{"compound": "ordered Hf₀.₂₅Zr₀.₇₅O₂", "space_group": "P4̄m2, tetragonal", "method": "HSE06@PBE", "calculated band gap Eg [eV]": 6.17}
{"compound": "CdZn₅O₆", "space_group": "P3m1, trigonal", "system": "at a pressure of 8 GPa", "method": "PBE", "calculated band gap Eg [eV]": 0.20}